Task: estimate the HSE06 result for the (010) surface of monoclinic AuZn₅ intermetallic (space group P2₁/m) (4.0 Å thick) (remark: doubtful: it includes the strain energy of another functional's geometry).
Answer: surface energy 0.96 J/m²

Q: What does PBEsol give for Ta2Pd (space group Fmmm)?
A: The density of states within about 0.4 eV of the Fermi level is 0.760 states/eV per atom.

Q: What does r²SCAN give for the monoclinic Cd₅S₂Se₂Te (010) surface (space group Cm) (8.6 Å thick)?
A: The ionization energy is 6.00 eV.

Task: estimate the r²SCAN result for a neutral Ta vacancy in TaNb6In (space group Pm-3) (32-atom cell).
Answer: mean outward shift of the defect site's first shell of neighbours -0.003 Å and largest shift of a host atom 0.024 Å

Task: estimate the LDA result for Bi substituting for Pt (site 4 of 4) in VPt4S3Se7 (space group Cm) (12.5% Bi) (remark: doubtful: the cells may differ in a second way, such as a distortion that only some of them made, so their differences needn't come from the stated change).
Answer: density of states within about 0.4 eV of the Fermi level 0.367 states/eV per atom, spin polarisation near the Fermi level 30.29 %, net spin moment of the cell 2.359 μB and largest spin moment on one atom 1.246 μB

Task: estimate the PBEsol result for the (010) surface of monoclinic FeBi₂F₈ (iron bismuth fluoride) (space group C2/m) (7.3 Å thick).
Answer: magnetic moment 0.36 μB per atom

Task: estimate the WC result for Ti replacing Hf (Ti_{Hf}) in tetragonal perovskite strontium hafnate (sublattice concentration 1/6).
Answer: calculated widest gap near the Fermi level 2.753 eV and calculated gap between filled and empty levels 2.753 eV
Experimentally, undoped SrHfO3 (cubic perovskite, Pm-3m) has a band gap of 6.1 eV.

Q: What does PBEsol give for a neutral O interstitial (Oᵢ) in rhombohedral Cu₄BiP₁₀ (copper bismuth phosphide) (space group R3m) (calculated in a cell of 30 atoms)?
A: The density of states within about 0.4 eV of the Fermi level is 0.065 states/eV per atom.

Q: What does PET-MAD-S 1.6 (machine-learned potential) give for the (100) surface of tetragonal HfCu₂Si₂ (hafnium copper silicide) (space group I4/mmm) (3.7 Å thick)?
A: The surface energy is 1.86 J/m².

Task: estimate the HSE06 result for the epsilon-HFeO₂ (100) surface (space group Pmn2₁) (8.3 Å thick) (remark: doubtful: this k-mesh is coarse for a metal).
Answer: electron affinity 4.45 eV

Task: estimate the r²SCAN result for orthorhombic Ta₃WMo₈ intermetallic (space group Immm).
Answer: density of states within about 0.4 eV of the Fermi level 0.447 states/eV per atom

Q: What does MACE-MPA-0 (machine-learned potential) give for Sn replacing Al (Sn_{Al}) (site 1 of 3) in tetragonal AgAl₅ intermetallic (space group P4/mmm) (sublattice concentration 1/20)?
A: The substitution energy is 0.60 eV.